TaV2N3 (space group P-6m2)
functional: MACE-MPA-0 (machine-learned potential)
elastic stiffness coefficient c44: 59.56 GPa
ν (Hill average): 0.328
longitudinal sound velocity v_l (polycrystalline): 6.392 km s⁻¹
v_t (polycrystal): 3.232 km s⁻¹
Debye temperature from elastic constants: 508.8 K

tetragonal lithium indate, biaxial ε_∥ = -1.5%, (001) plane
functional: PBEsol+D3(BJ)
mean atomic volume: 10.6 A^3/atom